Calculations on trigonal CrGa2O4 (chromium gallium oxide) (space group P-3m1) with rVV10 yield a K0 of 86 GPa.
With DFT (PBEsol), we obtain for tetragonal BaZn3Ga intermetallic (space group I4mm) a K0 of 53 GPa.
Calculations on Sc2PbHfO6 (space group R3) (on the lattice of Sc2PbTiO6) with DFT (PBEsol) yield an εs of 23.
With DFT (PBEsol), we obtain for HfZrV2Si2 (space group I4mm) a volume per atom of 16 Å^3/atom.